When rock-salt neptunium monoarsenide is calculated with GGA-PBE, the ρ is 10.45 g/cm3, the decomposition energy (negative if stable) is -96 meV per atom, the cohesion energy is 4.78 eV/atom and the Fermi-level density of states is 3.93 per eV per atom.